compound & space group & case & theory & remark & defect formation energy [eV] \\
\hline
MgCd$_{5}$STe$_{5}$ & P3m1, trigonal & neutral Cd on the Te site (site 1 of 5), 36-atom cell, from the pure elements & MACE-MPA-0 (machine-learned potential) & - & 2.31 \\
Al2PAs & R3m & neutral As vacancy (site 4 of 4), 48-atom cell, from the pure elements & r2SCAN meta-GGA & - & 4.51 \\
Ti$_{4}$NbN$_{4}$ & I4/m, tetragonal & neutral Ti-site vacancy, 36-atom cell, from the pure elements & DFT (PBEsol) & - & 4.10 \\
Ti$_{4}$WIn$_{3}$ & P4/mmm, tetragonal & neutral In on the W site, 32-atom cell, from the pure elements & HSE06 hybrid DFT & doubtful: it includes the strain energy of another functional's geometry & 0.28 \\
Sc$_{4}$PdGa$_{3}$ & P4/mmm, tetragonal & neutral Pd on the Sc site (8-fold site), 32-atom cell, from the pure elements & HSE06 hybrid DFT & doubtful: it includes the strain energy of another functional's geometry & -0.13 \\
TiNi2CuAl2 & Amm2 & neutral Al vacancy (next to 4 Al, 2 Cu, 6 Ni and 2 Ti), 24-atom cell, from the pure elements & r2SCAN+rVV10 & - & 2.21 \\
Cs$_{3}$PS$_{3}$ & R3m, rhombohedral & neutral S-site vacancy, 28-atom cell, from the pure elements & DFT-LDA & doubtful: it includes the strain energy of another functional's geometry & 2.71 \\
BaAl$_{2}$S$_{2}$Se$_{2}$ & Cccm, orthorhombic & neutral Se-site vacancy, 42-atom cell, from the pure elements & SevenNet-0 (machine-learned potential) & - & 2.93 \\